First-principles data

## W impurity in a Σ3 [1-10](112) symmetric tilt boundary of FCC Rh, 1.41 solute atoms per nm²
DFT-PBEsol results
remark: the same calculation in r2SCAN missed its lab check; the solute's site lies off the boundary plane
impurity segregation energy at its preferred segregation site, relative to its preferred site in bulk rhodium (negative if bound): 0.06 eV